First-principles data

[PBE against the same mixture] SrGeS2 (P21/m), compare: mixture: energy in PBE above the mixture of its competing phases = 13 meV per atom